First-principles data

intermetallic ScZr2Ag (space group P4mm) by r2SCAN → bulk elastic modulus 87 GPa
KHf2(AsO4)3 (space group R-3c) by r2SCAN → bulk elastic modulus 106 GPa
strontium aluminum tin sulfide SrAl2SnS6 (space group C2/c) by r²SCAN+rVV10 → bulk elastic modulus 56 GPa
manganese nickel nitride Mn2NiN (space group P6_3/mmc) by r2SCAN → bulk elastic modulus 153 GPa